DFT results

Formula	System	Theory	Remark	Result
hydroxylated α-Al2O3(0001) surface with 15.3 bridging OH groups per nm²	band of the O-H stretch of hydrogen-bonded OH bonded to two Al (one mode per cell) at the reacting site after the step O-H* + SiH3(NSi2H6) → O-SiH3* + disilazane, 1.4 nm² surface cell	GGA-PBEsol	such values missed their lab check in r2SCAN+rVV10; the product may have lower forms	harmonic wavenumber 3607 cm-1
monoclinic HfO2(010) sandwiched between TiN(001) electrodes with an excess of 7.5 O atoms/nm²	H on O's site (2.0 Å into the monoclinic HfO2(010) from the electrode's outer plane; nearest its centre are H at 0.0 Å, O at 1.0 Å and O at 1.5 Å) in a stack	PBEsol on r2SCAN geometries	atoms' shifts narrowly missed their lab check; one small model of the interface; includes a wider rearrangement of the stack; atoms move off their sites	initial-state O 1s binding-energy shift caused by the defect (one atom 3.2 Å from the defect's centre, the 3rd highest in value of 3 sorts there) 0.15 eV; initial-state O 1s binding-energy shift caused by the defect (one atom 3.2 Å from the defect's centre, the 2nd highest in value of 3 sorts there) 0.24 eV; initial-state O 1s binding-energy shift caused by the defect (one atom 3.2 Å from the defect's centre, the highest in value of 3 sorts there) 0.40 eV; initial-state Hf 4f binding-energy shift caused by the defect (one atom 3.2 Å from the defect's centre) 0.51 eV
SiO2 (amorphous, surface OH: 4.1 nm⁻²)	band of the O-H stretch of weakly hydrogen-bonded OH bonded to Si (mixed with the O-H stretch of hydrogen-bonded OH bonded to Si; one mode per cell) at the reacting site before the step O-H* + O-Si(nPr)Cl2* → (O)2Si(nPr)Cl* + HCl (earlier: Si(nPr)Cl3 binds at O-H and loses Cl as HCl), 1.5 nm² surface cell	GGA-PBEsol	not checked against measurements; one small patch, and a learned potential made the glass	infrared intensity (per cell, field normal to the surface) 2.6 km/mol
interstitial H near the interface of amorphous Al2O3 on SnO(001)	0.2 Å into SnO off interface 1, relaxed to 1 O bond(s) at charge +1 and to 1 Sn bond(s) at charge -1	r2SCAN+rVV10	one site in one model; the same calculation in HSE06 missed its lab check	effective correlation energy U (charge 0) -1.94 eV